Computed values

Q: What does r²SCAN give for Ge on Al's site next to a vacancy of Al in alpha-Al2O3 (R-3c) (charge -2)?
A: The net atomic charge from Bader analysis for one Al atom 1.1 Å from the center of the defect is 2.52 e, the 3-atom average of the O net atomic charge (Bader) at 1.7 Å from the defect center is -1.68 e, the 3-atom average of the O net atomic charge (Bader) at 2.6 Å from the defect center is -1.68 e, the 3-atom average of the O net atomic charge (Bader) at 2.7 Å from the defect center is -1.53 e, the 3-atom average of the O net atomic charge (Bader) at 4.6 Å from the defect center is -1.56 e and the 3-atom average of the O net atomic charge (Bader) at 4.7 Å from the defect center is -1.65 e.